Calculated properties

Within r2SCAN+rVV10, KAg2TaSe4 (space group Ama2, #40) is found to have an electron effective mass along [100] of 0.72 m_0, an electron mass parallel to the c-axis of 1.6 m_0 and an electron effective mass along b of 6.6 m_0.

Within r2SCAN+rVV10, MoSeS (space group P-6m2, #187) is found to have an electron effective mass in the ab plane of 0.43 m_0.

Within r2SCAN+rVV10, C32H24Br4N8O10Zn (space group P-1, #2) is found to have an electron effective mass along [100] of 1.5 m_0.

LiBa3Ru2O9 (space group Cmcm) was studied in r2SCAN, where its electron effective mass along [100] equals 2.4 m_0, its electron mass parallel to the c-axis equals 25 m_0 and its electron effective mass along b equals 43 m_0.

Within r2SCAN+U, FeTiTaO6 (space group P42nm, #102) is found to have an electron effective mass in the ab plane of 8.8 m_0 and an electron mass parallel to the c-axis of 3.8 m_0.

Within r2SCAN+U, MnUO4 (space group Imma, #74) is found to have an electron effective mass along b of 5.5 m_0, an electron mass parallel to the c-axis of 11 m_0 and an electron effective mass along [100] of 40 m_0.

Rb2PbTh2Te6 (space group C2/m, #12) was studied in r2SCAN+rVV10, where its effective electron mass at 5° to the [101] direction equals 1.0 m_0, its electron effective mass along b equals 1.6 m_0 and its effective electron mass at 2° to the [10−1] direction equals 2.1 m_0.

Within r2SCAN+rVV10, Br (space group Cmce, #64) is found to have an electron mass parallel to the c-axis of 1.2 m_0, an electron effective mass along b of 2.2 m_0 and an electron effective mass along [100] of 24 m_0.

Within r2SCAN+rVV10, (C4H4N2)(C4H4O4) (space group P-1, #2) is found to have an effective electron mass at 14° to the [011] direction of 1.4 m_0, an effective electron mass at 19° to the [1−10] direction of 3.1 m_0 and an effective electron mass at 14° to the [11−1] direction of 4.4 m_0.

Within r2SCAN+rVV10, MgHg3Cl8 (space group R-3m) is found to have an electron effective mass in the ab plane of 0.39 m_0 and an electron mass parallel to the c-axis of 0.43 m_0.

Within r2SCAN, Zn3TeO6 (space group R-3, #148) is found to have an electron effective mass in the ab plane of 0.28 m_0 and an electron mass parallel to the c-axis of 0.29 m_0.

C3H8N2O6Zn (space group P212121, #19) was studied in r2SCAN+rVV10, where its electron effective mass along [100] equals 2.3 m_0 and its electron effective mass along b equals 19 m_0.

Within r2SCAN+rVV10, C16H12N2O6Zn (space group P-1, #2) is found to have an effective electron mass at 12° to the a direction of 1.9 m_0 and an electron effective mass at 18° from the normal to the ac plane of 4.3 m_0.

RbNa2SbS4 (space group I-42m, #121) was studied in r2SCAN+rVV10, where its electron effective mass in the ab plane equals 1.2 m_0 and its electron mass parallel to the c-axis equals 0.91 m_0.

Within r2SCAN, wurtzite-stannite Cu2ZnSiSe4 is found to have an electron effective mass along [100] of 0.14 m_0, an electron mass parallel to the c-axis of 0.15 m_0 and an electron effective mass along b of 0.17 m_0.

Within r2SCAN+rVV10, Tl2(SH)Br (space group P21/m, #11) is found to have an electron effective mass along b of 0.25 m_0, an electron effective mass at 9° from the normal to the ab plane of 0.30 m_0 and an effective electron mass at 9° to the a direction of 0.49 m_0.